PET-OMAD-S (machine-learned potential) predicts that ZrNbCN in P4/mmm has a cell volume per atom of 11.4 Å³/atom. PET-OMAD-S (machine-learned potential) predicts that PbAg2Se2 in P-3m1 (remark: without LO-TO splitting) has a highest Γ-point phonon frequency of 168 cm^-1.